Simulation summary

* baddeleyite (zirconium dioxide), yttrium-silicon pair (Y(Zr)–Si(Zr)), charge 0, spin 1/2, about C1 symmetry, nucleus: Zr with 7 O at 2.05 to 2.31 Å, 2.12 Å from the atom with the most spin: DFT-HSE06 (remark: a lower, rearranged state exists; the isotropic part is numerically unsure by about 3 MHz; the isotropic part lacks core polarization) isotropic hyperfine parameter a for zirconium-91 23.0 MHz
* cubic ordered In0.75Al0.25As in P-43m, silver substitutional on indium (Ag(In)), ordered alloy: r2SCAN+rVV10 (remark: this charge state isn't settled) nearest-neighbour distance dNN of Ag (neighbour: As), charge 0 2.55 Å, Ag dopant offset from the lattice site at q = 0 0.03 Å
* wurtzite gallium(III) nitride, manganese-fluorine pair (Mn(Ga)–F(N)), charge -1, spin 5/2, about C1 symmetry, nucleus: F with 2 Ga at 1.88 to 2.13 Å and 1 Mn at 2.09 Å, part of the defect, 2.09 Å from the atom with the most spin: DFT-HSE06 site spin magnetisation (Voronoi-cell integration) 0.060 electrons, local s-channel spin population (PAW-sphere projection) 0.004 electrons, Np↑ − Np↓ in the atom's PAW sphere 0.019 electrons
* polar orthorhombic (Pca21) Hf0.5Zr0.5O2 with Ba on 3.12% of the cation sites and compensating vacancies on 1.56% of the O sites, (001)-oriented film at +2% epitaxial strain, biaxial, one Zr16Hf15BaO63 special quasirandom structure, uniform switching in which polar layers become spacers and vice versa: DFT-PBEsol (remark: not checked against measurements) polarization switching barrier 19.4 meV per formula unit, energy of the polarization-reversed state with respect to the starting state, for a fixed dopant arrangement 16.2 meV per formula unit, ferroelectric polarization Ps along c, half of the total reversal 2P_s 42.1 μC cm⁻²
* hexagonal hafnium diboride in P6/mmm, iron substitutional on hafnium (Fe(Hf)): PBEsol on r2SCAN geometries (remark: not checked against measurements; may not be converged with the cell's size) Fe impurity formation energy, referenced to bulk Fe and bulk Hf 4.07 eV
* m-hafnia, copper-yttrium pair (Cu(i)–Y(Hf)), q = 0: DFT-r2SCAN Bader charge of one O atom 1.5 Å from the defect center -1.30 e, Bader charge of one O atom 1.6 Å from the defect center -1.31 e, Bader charge of one O atom 2.3 Å from the defect center -1.31 e, Bader charge of one O atom 2.5 Å from the defect center -1.37 e, mean Bader charge on 2 Hf atoms at 2.7 Å from the defect centre 2.61 e, Bader charge of one O atom 2.7 Å from the defect center -1.35 e
* bare anatase TiO2(101), ligand transfer O* + CF4 → O-CF3* + F*, which hands F to a top Ti atom (originally bonded to 5 O), 1.55 nm² cell: rev-vdW-DF2//r2SCAN+rVV10 (remark: not checked against measurements) pre-reaction adsorption energy, negative for a bound state -0.19 eV, reaction energy relative to the separated reactants -1.13 eV
* Al(CH3)2Cl* dissociation to Al(CH3)2* and Cl* on the Al/Rh-terminated RhAl(110) surface at a preadsorbed PF3 coverage of 3.0 nm⁻², cell cross-section 1.01 nm^2: harmonic transition-state theory on rev-vdW-DF2 (remark: this method missed its lab check on clean surfaces' barriers; the saddle has no imaginary mode on a rigid slab; may be too fast, as any rise to the separated fragments isn't counted) log₁₀ of the forward rate constant kf (s⁻¹) at 200 °C 10.4, log₁₀ of the forward rate constant kf (s⁻¹) at 300 °C 10.8, log₁₀ of the forward rate constant kf (s⁻¹) at 400 °C 11.1, log10 of the reactive sticking probability at 300 °C, assuming no blocking by the layer 0.0
* La2Si2O7 (amorphous), reaction Si-O + H2 → Si-H + H-O of one molecule with one Si-O bond, for cleavage of one typical Si–O bond of length 1.61 Å, Si center bound to 4 O, departing O bound to 1 Si and 2 La, angles at O of 100° and 143° to the bond: PBE0-D3(BJ) on r2SCAN+rVV10 geometries (remark: a learned potential made the glass) computed HOMO–LUMO gap at Γ of the initial molecule-free cell 6.59 eV, computed supercell band gap at Γ with the unreacted molecule nearby 6.61 eV
* a-InGaZnO (In:Ga:Zn = 10:1:1), O atom (bonded to 4 In at 2.11 to 2.25 Å), no defects, quench #7: LAK on r2SCAN geometries (remark: such values missed their lab check; a learned potential made the glass) ¹⁷O C_Q 2.57 MHz
* O_i near the Al2O3/GaN(0001) interface, 2.2 Å into the GaN from interface 1, the Ga face, (0001), of GaN against Al2O3, bonded to 4 Ga at charge +2, bonded to 3 Ga at charge -2: DFT-HSE06 (remark: one site in one model; one charge is only metastable; this method missed its lab check) defect transition level (0/-1) above EV of GaN 3.39 eV, thermodynamic transition level (0/-1), energy below the conduction band edge of GaN -0.18 eV, trap energy ET − EV for the 0/-1 transition, with respect to the a-Al2O3 valence band 3.79 eV, (0/-1) charge transition level below the CBM of amorphous Al2O3 1.64 eV
* the reaction CH3OH* → CH3* + OH* on Rh(111) precovered with 1.9 (EtCp) per nm², 1.57 nm² cell: RPBE//rev-vdW-DF2 (remark: it binds differently on the clean surface; the clean surface's cell may differ in width) ΔEa,app (covered − clean), with gas-phase reference states 0.37 eV
* pristine tungsten (110) substrate, surface W atom (bonded to 10 W, and to W and Cl of the adsorbate; 0.1 Å above the adsorbate-free surface's top heavy atom; one of 4 alike) beside the adsorbed product of the step WCl4* → WCl3* + Cl* (earlier: WCl5 dissociates at its bond to Cl), surface coverage 0.88 nm⁻²: RPBE ΔSCF on r2SCAN+rVV10 geometries (remark: its lab check passed, but had no case like this; the product may have lower forms) W 4f7/2 core-level binding energy (CLBE, Fermi-level reference, aligned to one measured peak) 31.21 eV, ΔEB(W 4f7/2) relative to the substrate line -0.19 eV
* amorphous In-Zn mixed oxide with a molar In-to-Zn ratio of 2:1, O atom (bonded to 3 In and 1 Zn; 3.38 Å from the defect) at interstitial H (charge +1; as a hydroxyl; nearest metals Zn at 2.5 Å, In at 2.6 Å, In at 2.7 Å, In at 3.1 Å and Zn at 3.1 Å): HSE06 on r2SCAN geometries (remark: such values missed their lab check; a learned potential made the glass; includes a lasting rearrangement of the glass) ¹⁷O C_Q 2.95 MHz
* 4H-SiC in P63mc, interstitial Cl, 4H polytype, charge +1: DFT-PBEsol d(Cl–Si) for the 2nd–3rd nearest Si atoms 2.42 Å, radial force constant kr between Cl and each of the 2nd to 3rd closest neighbouring Si atoms 4.8 eV/Å²
* Hg-substituted InAs (F-43m, 3.12% Hg occupancy on the In site, 5.6×10²⁰ cm⁻³), ordered neutral dopants, r2SCAN+rVV10 lattice parameters of the pristine host, spin-orbit coupling neglected: DFT-r2SCAN (remark: the same calculation in HSE06 missed its lab check) shift of the absorption edge to higher energy 0.320 eV, optical effective mass of holes m*_opt 0.472 m_e, bare plasma frequency ωp 1.27 eV
* (2×1)-reconstructed Ge(100) carrying one F on every dimer atom, etch step (*Ge)2(*GeF)GeF + Cl(g) → (*Ge)2GeClF + *GeF• (Cl• breaking the Ge-Ge dimer bond), 1.28 nm^2 surface supercell: r2SCAN+rVV10 (remark: this method missed its lab check on barriers; no saddle was found; semilocal DFT tends to lower or remove radicals' barriers) reaction barrier with respect to the path's starting point 0.00 eV
* bixbyite In2O3 in Ia-3, Al on In's site next to Si on In's site, charge +1, C1 symmetry, local vibrational mode: the 5th highest of 8 found about its light atoms, mostly of atoms other than the defect's Si and Al: DFT-r2SCAN (remark: the structure may be metastable in r2SCAN; the defect has a further local mode, which wasn't calculated) squared amplitude of the normalised mass-weighted eigenvector on one O atom at a distance of 1.84 Å from the defect Al 0.55, squared amplitude of the normalised mass-weighted eigenvector on one O atom at a distance of 1.97 Å from the defect Al 0.13, squared amplitude of the normalised mass-weighted eigenvector on one O atom at a distance of 1.85 Å from the defect Al 0.08, squared amplitude of the normalised mass-weighted eigenvector on one O atom at a distance of 1.70 Å from the defect Si 0.07, fraction of the mode's kinetic energy localized on the defect's Al atom 0.05, fraction of the mode's kinetic energy localized on the defect's Si atom 0.04
* α-AlF3(01-12), six-coordinated site, ligand transfer F* + AlH(CH3)2 → H* + AlF(CH3)2, which hands H to a top Al atom (originally bonded to 6 F), 1.92 nm^2 surface supercell: transition-state theory on HSE06-D3(BJ)//r2SCAN+rVV10 (remark: r2SCAN+rVV10 missed its lab check on barriers; a higher saddle may lie on the way; a lower path may exist; the products lie above the transition state) log10 of the rate constant for crossing the barrier from the initial state, in s⁻¹, at 150 °C 0.9, log10 of the rate constant for crossing the barrier from the initial state, in s⁻¹, at 250 °C 3.3, log10 of the rate constant for crossing the barrier from the initial state, in s⁻¹, at 350 °C 4.9
* TiSi2O6 (amorphous), one Cl2 molecule, lowest-energy solute site in one amorphous cell, centred 2.98 Å from the nearest atom of the solute-free host, minimum solute–host separation r(Cl–O) = 3.22 Å: r2SCAN on r2SCAN+rVV10 geometries (remark: not checked against measurements; a learned potential made the glass; bonds of the glass change; for the intact gas, which may also react with the glass) ΔE_sol (free gas → dissolved state, negative if exothermic) -0.11 eV
* amorphous Si3N4 surface terminated with 4.3 NH2 and 4.3 NH per nm², etch step (*N)2(*NH)SiF + HF(g) → (*N)(*NH)SiF2 + *NH (HF breaking the Si-N back bond (to *N)), site: Si, initial bonds: F 1.61 Å, N 1.70 Å, N 1.78 Å, N 1.82 Å, bond broken: 1.78 Å, cell area: 1.16 nm²: transition-state theory on r2SCAN+rVV10 (remark: this method missed its lab check on barriers; a higher saddle may lie on the way; its edge-sharing tetrahedra may be unusually reactive; one patch of a glass that a learned potential made; one site of one small amorphous model; the surface is metastable, as it has a lower form) common logarithm of the rate in s⁻¹ per empty site for crossing the barrier from the gas at 1 Torr and 250 °C -4.3, common logarithm of the rate in s⁻¹ per empty site for crossing the barrier from the gas at 1 Torr and 600 °C -1.7
* aqueous cleavage of the Si-H bond of Si-H at a corner of a ten-atom cage cut from silicon and capped with H, as on a (111) face (a cluster model of silicon) by OH⁻ with N(CH3)4⁺, with 3 extra water molecules treated explicitly, 1 mol L⁻¹ preassembled etchant, via an associative pathway: r2SCAN-D4/SMD//B3LYP-D4 (remark: this method missed its lab check; in ωB97M-V/SMD it lies below a neighboring minimum, so is no barrier from that side) Gibbs free energy of TS3 (H transfer) relative to the separated reactants at 25 °C 41.8 kJ mol⁻¹
* [Pt(NH3)2(OH)4](aq), singlet octahedral complex: B3LYP-D4/C-PCM with no outer waters Pt–N(ammine) bond distance 2.071 Å, shortest Pt–O(hydroxide) distance 2.004 Å, greatest platinum–oxygen distance to coordinated OH⁻ 2.021 Å
* gaseous ZnMe(StBu), name: (tert-butanethiolato)(methyl)zinc: G0W0@ωB97X-D3(BJ)//ωB97X-D3(BJ) (remark: not checked against measurements) ionisation energy of occupied level 2, counted from the highest, degenerate levels grouped 9.5 eV, ionisation energy of occupied level 3, counted from the highest, degenerate levels grouped 10.8 eV, ionisation energy of occupied level 4, counted from the highest, degenerate levels grouped 11.5 eV, ionisation energy of occupied level 5, counted from the highest, degenerate levels grouped 12.2 eV, ionisation energy of occupied level 6, counted from the highest, degenerate levels grouped 13.3 eV, ionisation energy of occupied level 7, counted from the highest, degenerate levels grouped 13.7 eV